DFT results

r2SCAN predicts that a neutral S vacancy (site 2 of 5) in Cd2Zn3S5 (Cm, monoclinic) (vs. pure elements, 30 atoms/cell) has a ΔEf of 3.7 eV.
TM gives a neutral Tl vacancy in TlSbO3 (R-3) (30-atom cell, from the pure elements) (remark: doubtful: it includes the strain energy of another functional's geometry) a ΔEf of 2.8 eV.
PBEsol predicts that a neutral Pt vacancy (site 1 of 5) in WPt14Pd (P4/mmm, tetragonal) (vs. pure elements, 32 atoms/cell) has a ΔEf of 1.0 eV.
r2SCAN gives neutral interstitial K in KMnSbCl6 (P312, trigonal) (vs. pure elements, 27 atoms/cell) a ΔEf of -1.0 eV.